Computed values

LiSnSbS4 (Imma) was studied in HSE06, where its theoretical minimum direct band gap equals 1.50 eV, its theoretical fundamental gap including spin–orbit effects equals 0.59 eV and its theoretical Eg^dir (with SOC) equals 1.49 eV. Within HSE06, BeMoF5 (C2/c) is found to have a theoretical minimum direct band gap of 4.40 eV. CsRbNaBi (P63mc) was studied in r²SCAN+rVV10, where its theoretical minimum direct band gap equals 0.37 eV and its theoretical fundamental gap including spin–orbit effects equals 0.00 eV. monoclinic UKCl6 (C2) was studied in HSE06, where its theoretical minimum direct band gap equals 3.84 eV. Within HSE06, trigonal sodium hexafluoroplatinate (Na2PtF6) (P321) is found to have a theoretical minimum direct band gap of 5.06 eV, a theoretical fundamental gap including spin–orbit effects of 4.82 eV and a theoretical Eg^dir (with SOC) of 4.82 eV. Within r²SCAN, monoclinic OsBi3O7 (P21) is found to have a theoretical minimum direct band gap of 0.86 eV and a theoretical fundamental gap including spin–orbit effects of 0.42 eV. rhombohedral In2PmNaI6 (R3) was studied in r²SCAN+rVV10 (remark: 4f levels left out), where its theoretical minimum direct band gap equals 2.87 eV, its theoretical fundamental gap including spin–orbit effects equals 2.72 eV and its theoretical Eg^dir (with SOC) equals 2.79 eV. tetragonal OsCs2O2Br4 (I4/mmm) was studied in HSE06, where its theoretical minimum direct band gap equals 2.81 eV, its theoretical fundamental gap including spin–orbit effects equals 2.80 eV and its theoretical Eg^dir (with SOC) equals 2.80 eV.